Simulation summary

* SbSiSe3 [#148]: r²SCAN+rVV10 rms atomic displacement of antimony per Cartesian direction at 0 K 0.045 Å, rms atomic displacement of silicon per Cartesian direction at 0 K 0.051 Å, rms atomic displacement of selenium per Cartesian direction at 0 K 0.047 Å
* NaBeAs [P63/mmc]: HSE06 + spin-orbit coupling number density of carriers of each sign without doping at 900 K 1.2e+15 cm⁻³
* EuLi2SiO4 [#152]: DFT (r2SCAN) rms atomic displacement of lithium per Cartesian direction at 298 K 0.100 Å, rms atomic displacement of europium per Cartesian direction at 298 K 0.077 Å, rms atomic displacement of silicon per Cartesian direction at 298 K 0.064 Å, rms atomic displacement of oxygen per Cartesian direction at 298 K 0.082 Å
* HgSrO2 [#166], holes in the valence band: r²SCAN + spin-orbit coupling S (600 K, doping 1e+18 cm⁻³) 737 μV/K, S (600 K, doping 1e+19 cm⁻³) 540 μV/K, S (600 K, doping 1e+20 cm⁻³) 349 μV/K, S (600 K, doping 1e+21 cm⁻³) 194 μV/K
* Cu2LuO4 [#15]: DFT (r2SCAN) (remark: without LO-TO splitting) maximum zone-center phonon frequency (no LO-TO splitting) 662 cm⁻¹
* NaCl-type barium monoxide: DFT (r2SCAN) εs 59; vs lab value: static permittivity 34 (rocksalt)
* CaSr2Te3 [#71], at 300 K: r²SCAN+rVV10 median mean free path of heat-carrying phonons 30 nm, median group velocity of heat-carrying phonons 1.8 km s⁻¹, median lifetime of the phonons responsible for heat conduction 15 ps
* In2CaTe4 [#66]: r²SCAN+rVV10 (remark: without LO-TO splitting) maximum zone-center phonon frequency (no LO-TO splitting) 200 cm⁻¹
* GaInTeO6 [#163]: DFT (r2SCAN) mean on-site force constant Φii of In 211 N/m, mean on-site force constant Φii of Ga 298 N/m, mean on-site force constant Φii of Te 767 N/m, mean on-site force constant Φii of O 249 N/m
* RuGd2O6 [#15]: r²SCAN and HSE06 optical dielectric constant 4.80, lattice contribution to the permittivity ε_latt 13.6, refractive index (RI) 2.19, birefringence Δn 0.129, below-bandgap Fresnel reflectance 0.139, electronic polarisability 15.8 Å³ per formula unit
* CaMgSnO4 [Imma]: DFT (r2SCAN) rms atomic displacement of calcium per Cartesian direction at 298 K 0.081 Å, rms atomic displacement of magnesium per Cartesian direction at 298 K 0.082 Å, rms atomic displacement of tin per Cartesian direction at 298 K 0.068 Å, rms atomic displacement of oxygen per Cartesian direction at 298 K 0.084 Å
* Mg2Ba2Sb3 [#12]: HSE06 + spin-orbit coupling number density of carriers of each sign without doping at 600 K 1.2e+17 cm⁻³, number density of carriers of each sign without doping at 900 K 1.9e+18 cm⁻³